Calculated properties

With DFT-PBEsol, we obtain for Sc$_2$GeN (P6$_3$/mmc) a density of states N(E) averaged over approximately E$_F$ ± 0.2 eV of 0.297 states/eV per atom, a Voigt–Reuss–Hill shear modulus of 90.06 GPa, a Young's modulus (Voigt–Reuss–Hill average) of 219.7 GPa, an elastic stiffness c11 of 242.8 GPa, an elastic stiffness c12 of 69.36 GPa and an elastic stiffness c13 of 73.75 GPa.